With transition-state theory on optB88-vdW//r2SCAN+rVV10, we obtain for the reaction SiH2(NEt2)2 → SiH(NEt2)2* + H* (SiH2(NEt2)2 = bis(diethylamino)silane) at a full inhibitor layer of (dimethylamino)trimethylsilane (bound by SiMe3(NMe2) → SiC5H14N* + ½ H2; 2.0 per nm²), less one molecule per cell, on clean (110) surface of molybdenum (1.54 nm² slab cell, gas phase at 10 Pa) (remark: not checked against measurements; with estimated vibrations) an Arrhenius parameter E_a for the rate constant from the adsorbed state at 250 °C of 0.14 eV, a log10 k_fwd (k_fwd in s⁻¹, adsorbed reactant) at 250 °C of 11.7, a decadic logarithm of the reverse reaction rate constant, k in s⁻¹, at 250 °C of 9.4 and a log10 of the reactive sticking probability at 250 °C of 0.0.
With transition-state theory on r2SCAN+rVV10, we obtain for the reaction O-H* + HfCl4 → O-HfCl3* + HCl at a full inhibitor layer of aniline (bound by aniline + OH* → C6H6N* + H2O; 4.5 per nm²), less one molecule per cell, on amorphous Al2O3 with 7.2 OH per 100 Å² of surface (1.11 nm² slab cell, gas phase at 10 Pa) (remark: not checked against measurements; a higher saddle may lie on the way; from a constrained structure, not a true saddle; one patch of a glass that a learned potential made; the slab has a lower form; with estimated vibrations) an Arrhenius parameter E_a for the rate constant from the adsorbed state at 250 °C of 0.96 eV, a log10(A / s⁻¹) for the reaction from the adsorbed state at 250 °C of 13.1, a log10 k_fwd (k_fwd in s⁻¹, adsorbed reactant) at 250 °C of 3.8 and a log10 of the reactive sticking probability at 250 °C of -0.2.
Calculations on the reaction O-H* + Ru(EtCp)(dmpd) → O-Ru(EtCp)* + Hdmpd (Ru(EtCp)(dmpd) = (2,4-dimethylpentadienyl)(ethylcyclopentadienyl)ruthenium) at a full inhibitor layer of bis(dimethylamino)dimethylsilane (bound by SiMe2(NMe2)2 + H* → SiC4H12N* + C2H7N; 0.7 per nm²) on methylated amorphous SiO2 (a model of SiOCH), with 2.8 Si-CH3 and 1.4 OH per nm² (1.45 nm² cell, gas at 10 Pa) with transition-state theory on r2SCAN+rVV10 (remark: not checked against measurements; from a constrained structure, not a true saddle; one patch of a glass that a learned potential made; the slab may have a lower form; the top may be a constrained point on the way into the layer; with estimated vibrations) yield an Arrhenius parameter E_a for the rate constant from the adsorbed state at 250 °C of 1.83 eV, a log10(A / s⁻¹) for the reaction from the adsorbed state at 250 °C of 13.7, a log10 k_fwd (k_fwd in s⁻¹, adsorbed reactant) at 250 °C of -4.0, a decadic logarithm of the reverse reaction rate constant, k in s⁻¹, at 250 °C of 5.1 and a log10 of the reactive sticking probability at 250 °C of -17.4.
Calculations on the reaction Hf(NMe2)4 → C8H23HfN4* + H* (by C-H scission; Hf(NMe2)4 = tetrakis(dimethylamido)hafnium) at a full inhibitor layer of methanesulfonic acid (bound by MeSO3H → CH3SO3* + ½ H2; 5.7 per nm²), less one molecule per cell, on clean (0001) surface of ruthenium (1.57 nm² slab cell, gas phase at 10 Pa) with transition-state theory on r2SCAN+rVV10 (remark: not checked against measurements; the inhibitors move aside, over an unknown barrier; with estimated vibrations) yield an Arrhenius parameter E_a for the rate constant from the adsorbed state at 250 °C of 0.76 eV, a log10(A / s⁻¹) for the reaction from the adsorbed state at 250 °C of 13.1, a log10 k_fwd (k_fwd in s⁻¹, adsorbed reactant) at 250 °C of 5.8 and a log10 of the reactive sticking probability at 250 °C of -3.7.
Calculations on the reaction Ru(tmm)(CO)3 → C7H5O3Ru* + H* (by C-H scission; Ru(tmm)(CO)3 = tricarbonyl(trimethylenemethane)ruthenium) at a full inhibitor layer of pyridine (bound by pyridine → C5H4N* + ½ H2; 4.7 per nm²) on bare W(110) (1.48 nm² cell, gas at 10 Pa) with transition-state theory on optB88-vdW//r2SCAN+rVV10 (remark: not checked against measurements; from a constrained structure, not a true saddle; the inhibitors move aside, over an unknown barrier; the top may be a constrained point on the way into the layer; with estimated vibrations) yield an Arrhenius parameter E_a for the rate constant from the adsorbed state at 250 °C of 2.64 eV, a log10 k_fwd (k_fwd in s⁻¹, adsorbed reactant) at 250 °C of -15.0, a decadic logarithm of the reverse reaction rate constant, k in s⁻¹, at 250 °C of 3.8 and a log10 of the reactive sticking probability at 250 °C of -28.0.
Calculations on the reaction RuO4 → RuO3* + O* at a full inhibitor layer of ethanol (bound by EtOH → C2H5O* + ½ H2; 4.7 per nm²) on clean (111) surface of copper (1.48 nm² slab cell, gas phase at 10 Pa) with transition-state theory on optB88-vdW//r2SCAN+rVV10 (remark: not checked against measurements; from a constrained structure, not a true saddle; the inhibitors move aside, over an unknown barrier; with estimated vibrations) yield an Arrhenius parameter E_a for the rate constant from the adsorbed state at 250 °C of 0.14 eV, a log10 k_fwd (k_fwd in s⁻¹, adsorbed reactant) at 250 °C of 11.9 and a log10 of the forward rate per site in s⁻¹ at 250 °C, ignoring the reverse reaction of 4.3.
With transition-state theory on optB88-vdW//r2SCAN+rVV10, we obtain for the reaction TiCl4 → TiCl3* + Cl* at a full inhibitor layer of butanethiol (bound by BuSH → C4H9S* + ½ H2; 5.6 per nm²) on clean TiN(100) (1.78 nm² slab cell, gas phase at 10 Pa) (remark: not checked against measurements; from a constrained structure, not a true saddle; the inhibitors move aside, over an unknown barrier; the reference layer relaxed to a lower form; the top may be a constrained point on the way into the layer; with estimated vibrations) an Arrhenius parameter E_a for the rate constant from the adsorbed state at 250 °C of 2.75 eV, a log10 k_fwd (k_fwd in s⁻¹, adsorbed reactant) at 250 °C of -14.4 and a log10 of the forward rate per site in s⁻¹ at 250 °C, ignoring the reverse reaction of -22.8.
Calculations on the reaction NH2* + phenol → OPh* + NH3 on non-crystalline Si3N4 with 4.3 surface NH2 and 4.3 surface NH per square nanometer (1.16 nm² slab cell, gas phase at 10 Pa) with transition-state theory on HSE06-D3(BJ)//r2SCAN+rVV10 (remark: r2SCAN+rVV10 missed its lab check on sticking probabilities; its edge-sharing tetrahedra may be unusually reactive; one patch of a glass that a learned potential made; the slab has a lower form; with estimated vibrations) yield an Arrhenius parameter E_a for the rate constant from the adsorbed state at 250 °C of 1.25 eV, a log10 k_fwd (k_fwd in s⁻¹, adsorbed reactant) at 250 °C of 0.3, a decadic logarithm of the reverse reaction rate constant, k in s⁻¹, at 250 °C of -0.5 and a log10 of the reactive sticking probability at 250 °C of -7.0.
With transition-state theory on optB88-vdW//r2SCAN+rVV10, we obtain for the reaction O-H* + MoO2Cl2 → O-MoO2Cl* + HCl at a full inhibitor layer of butanethiol (bound by BuSH + OH* → C4H9S* + H2O; 2.7 per nm²) on amorphous TiO2 with 4.1 OH per nm² (1.46 nm² cell, gas at 10 Pa) (remark: not checked against measurements; an unconfirmed saddle; one patch of a glass that a learned potential made; with estimated vibrations) an Arrhenius parameter E_a for the rate constant from the adsorbed state at 400 °C of 0.77 eV, a log10 k_fwd (k_fwd in s⁻¹, adsorbed reactant) at 400 °C of 7.4, a decadic logarithm of the reverse reaction rate constant, k in s⁻¹, at 400 °C of 12.4 and a log10 of the reactive sticking probability at 400 °C of -0.8.
With transition-state theory on HSE06-D3(BJ)//r2SCAN+rVV10, we obtain for the reaction Si-H* + HfCp(OMe)3 → Si-OMe* + HfH(C5H5)(OMe)2 (HfCp(OMe)3 = (cyclopentadienyl)trimethoxohafnium) on Si(100)-(2×1), with one H on each dimer atom (1.18 nm² cell, gas at 10 Pa) (remark: r2SCAN+rVV10 missed its lab check on sticking probabilities; the saddle covers only part of the step) an Arrhenius parameter E_a for the rate constant from the adsorbed state at 250 °C of 0.70 eV, a log10 k_fwd (k_fwd in s⁻¹, adsorbed reactant) at 250 °C of 4.7, a decadic logarithm of the reverse reaction rate constant, k in s⁻¹, at 250 °C of 9.6 and a log10 of the reactive sticking probability at 250 °C of -9.0.
Calculations on the reaction O-H* + HfCl4 → O-HfCl3* + HCl at a full inhibitor layer of (dimethylamino)trimethylsilane (bound by SiMe3(NMe2) + H* → SiC3H9* + C2H7N; 2.8 per nm²), less one molecule per cell, on Cu2O(100) model of the Cu native oxide, with 5.6 bridging OH sites per nm² (1.43 nm² slab cell, gas phase at 10 Pa) with transition-state theory on r2SCAN+rVV10 (remark: not checked against measurements; with estimated vibrations) yield an Arrhenius parameter E_a for the rate constant from the adsorbed state at 250 °C of 0.93 eV, a log10(A / s⁻¹) for the reaction from the adsorbed state at 250 °C of 13.1, a log10 k_fwd (k_fwd in s⁻¹, adsorbed reactant) at 250 °C of 4.1, a decadic logarithm of the reverse reaction rate constant, k in s⁻¹, at 250 °C of 11.4 and a log10 of the reactive sticking probability at 250 °C of 0.0.
Calculations on the reaction O-H* + HfCl4 → O-HfCl3* + HCl at a full inhibitor layer of methanesulfonic acid (bound by MeSO3H + OH* → CH3SO3* + H2O; 4.2 per nm²), less one molecule per cell, on amorphous HfO2 with 6.7 OH per 100 Å² of surface (1.19 nm² slab cell, gas phase at 10 Pa) with transition-state theory on r2SCAN+rVV10 (remark: not checked against measurements; one patch of a glass that a learned potential made; the reference layer relaxed to a lower form; with estimated vibrations) yield an Arrhenius parameter E_a for the rate constant from the adsorbed state at 250 °C of 0.77 eV, a log10(A / s⁻¹) for the reaction from the adsorbed state at 250 °C of 13.1, a log10 k_fwd (k_fwd in s⁻¹, adsorbed reactant) at 250 °C of 5.7 and a log10 of the reactive sticking probability at 250 °C of -0.4.
With transition-state theory on r2SCAN+rVV10, we obtain for the reaction Ru(EtCp)2 → C14H17Ru* + H* (by C-H scission; Ru(EtCp)2 = bis(ethylcyclopentadienyl)ruthenium) at a full inhibitor layer of butanethiol (bound by BuSH + OH* → C4H9S* + H2O; 5.7 per nm²), less one molecule per cell, on wurtzite CoO(0001) with 5.7 bridging OH per nm² (a model of native cobalt oxide) (1.40 nm² slab cell, gas phase at 10 Pa) (remark: not checked against measurements; from a constrained structure, not a true saddle; with estimated vibrations) an Arrhenius parameter E_a for the rate constant from the adsorbed state at 250 °C of 3.05 eV, a log10(A / s⁻¹) for the reaction from the adsorbed state at 250 °C of 13.2, a log10 k_fwd (k_fwd in s⁻¹, adsorbed reactant) at 250 °C of -16.2 and a log10 of the reactive sticking probability at 250 °C of -29.7.
Calculations on the reaction O-[C4H12NSi]* + Hf(NMe2)4 → O-Hf(NMe2)3* + [C4H12NSi]NMe2* (Hf(NMe2)4 = tetrakis(dimethylamido)hafnium) at a full inhibitor layer of bis(dimethylamino)dimethylsilane (bound by SiMe2(NMe2)2 + H* → SiC4H12N* + C2H7N; 2.3 per nm²) on hydroxylated m-ZrO2(-111) surface (4.5 bridging OH/nm²) (1.33 nm² slab cell, gas phase at 10 Pa) with transition-state theory on optB88-vdW//r2SCAN+rVV10 (remark: not checked against measurements; from a constrained structure, not a true saddle; the reference layer relaxed to a lower form; with estimated vibrations) yield an Arrhenius parameter E_a for the rate constant from the adsorbed state at 250 °C of 3.99 eV, a log10 k_fwd (k_fwd in s⁻¹, adsorbed reactant) at 250 °C of -31.4 and a log10 of the reactive sticking probability at 250 °C of -44.2.
With transition-state theory on HSE06-D3(BJ)//r2SCAN+rVV10, we obtain for the reaction N-H* + HfCp2Cl2 → N-Hf(C5H5)2Cl* + HCl (HfCp2Cl2 = dichlorobis(cyclopentadienyl)hafnium) on AlN(0001) with 75% of the surface Al atoms bearing NH2 and 25% bearing NH3 (1.00 nm² slab cell, gas phase at 10 Pa) (remark: r2SCAN+rVV10 missed its lab check on sticking probabilities; a higher saddle may lie on the way; an upper limit; the polar slab has an unscreened field) an Arrhenius parameter E_a for the rate constant from the adsorbed state at 250 °C of 1.69 eV, a log10 k_fwd (k_fwd in s⁻¹, adsorbed reactant) at 250 °C of -3.9 and a log10 of the reactive sticking probability at 250 °C of -14.8.